DFT results

[r2SCAN meta-GGA] NbCoMo4 (space group Cmm2), +1.6% biaxial strain in the (001) plane (remark: without LO-TO splitting): highest zone-center phonon = 270 cm⁻¹
[DFT (PBEsol)] PbSnSSe (space group P2/m), -1.5% uniaxial strain along [100]: lowest optical phonon at the zone centre (negative if imaginary) = -45.74 cm⁻¹
[LAK] VPt3 (space group Pm-3m, cubic), -2% strain applied along the [111] axis: density of states within about 0.2 eV of the Fermi level = 0.813 states/eV per atom, spin polarisation near the Fermi level = 43.82 %, largest spin moment on one atom = 1.722 μB, energy relative to the unstrained cell = 5.849 meV/atom, uniaxial stress, positive in tension = -6.110 GPa; vs observed: unstrained VPt3 (phase not stated): ordered moment 1 μB (for V, 1.7 K, atomically ordered)
[HSE12s] VNi2Si2 (space group I4/mmm), on the lattice of TaNi2Si2 (remark: without LO-TO splitting): highest zone-center phonon = 561 cm⁻¹